[rev-vdW-DF2] interstitial boron just below the scandium-terminated (010) surface of ScSi, c < a < b setting, B coverage 1.7 nm⁻², lowest-energy site at depth ≤ 2.15 Å (remark: run without spin, though it may be magnetic; metastable, as a structure with a displaced host atom lies over 1 eV lower): lowest of the three vibrational frequencies of B (host atoms fixed) = 364 1/cm, wavenumber ν̃ of the second highest of three localised boron vibrations in a static lattice = 587 1/cm, frequency ν of the stiffest of the three localized B modes with the host held fixed = 728 1/cm